At the vdW-DF3-opt1 level, NiPdSe2 [Pnnm] (remark: doubtful: it includes the strain energy of another functional's geometry) shows a mixing energy relative to PdSe and NiSe in the P63/mmc structure of 21.34 meV atom⁻¹.